Compound; Case; Theory; Remark; Result
gaseous VS; name: vanadium monosulfide; ωB97M-V//ωB97X-D3(BJ); spin-contaminated; "V(4s) character of the hole left by vertical ionisation 46 %; V(3d) character of the hole left by vertical ionisation 44 %; S(3p) character of the hole left by vertical ionisation 9 %; RMS radius of the orbital vacated by vertical ionization 1.6 Å"
gaseous V(OMe); name: methoxovanadium; ωB97M-V//ωB97X-D3(BJ); -; "V(4s) character of the hole left by vertical ionisation 69 %; V(3d) character of the hole left by vertical ionisation 21 %; contribution from outside the free atoms' occupied shells to the orbital emptied by vertical ionisation 7 %; RMS radius of the orbital vacated by vertical ionization 1.8 Å"